DFT results

According to DFT-r2SCAN, the (010) surface of Pd4BiAs3 (Imm2) (18.0 Å film) has an E_surf of 1.01 J m⁻².
At the DFT-PBEsol level, the (10-10) surface of Ti6Bi2P (P-62m) (18.8 Å film) shows an E_surf of 1.24 J m⁻².
At the MS-PBEl level, the (010) surface of Ni5Si (Pmmn) (10.9 Å thick film) (remark: doubtful: it includes the strain energy of another functional's geometry) shows an E_surf of 2.39 J m⁻².
At the DFT-PBEsol level, the (11-20) surface of InGaTe (P3m1) (6.2 Å thick film) shows an E_surf of 0.33 J m⁻².
According to N12, the (110) surface of CdZnS2 (Pmc21) (10.2 Å thick film) (remark: doubtful: it includes the strain energy of another functional's geometry) has an E_surf of 0.31 J m⁻².
According to DFT-r2SCAN, the (111) surface of MgPt3 (Pm-3m) (11.3 Å film) has an E_surf of 1.61 J m⁻².
At the MACE-MPA-0+D3(BJ) (machine-learned potential) level, the (100) surface of Mg2Cd2ZnS5 (Imm2) (6.0 Å film) shows an E_surf of 0.69 J m⁻².
At the DFT (LDA) level, the (010) surface of Sb4Se3Te3 (Immm) (9.1 Å thick film) (remark: doubtful: it includes the strain energy of another functional's geometry) shows an E_surf of 0.28 J m⁻².
At the DFT-HSE06 level, the (001) surface of PtCu5Zn6 (Immm) (17.2 Å thick film) (remark: doubtful: it includes the strain energy of another functional's geometry) shows an E_surf of 1.32 J m⁻².
According to DFT (LDA), the (110) surface of BaSiF6 (Fm-3m) (12.1 Å film) (remark: doubtful: it includes the strain energy of another functional's geometry) has an E_surf of 0.55 J m⁻².
At the DFT-r2SCAN level, the (100) surface of CaNi2Ga2 (P4/nmm) (8.2 Å thick film) shows an E_surf of 1.24 J m⁻².
At the DFT-HSE06 level, the (11-20) surface of ScVB4 (P6/mmm) (6.0 Å thick film) (remark: doubtful: it includes the strain energy of another functional's geometry) shows an E_surf of 3.50 J m⁻².